Simulation summary

compound, space group, functional, mean distance from Mo to its 6 nearest neighbours [Å]
HfMo2TiO8 (hafnium molybdenum titanium oxide), "P2/m, no. 10", DFT-PBEsol, 2.009
MoWO6 (molybdenum tungsten oxide), "P-1, no. 2", DFT-PBEsol, 1.923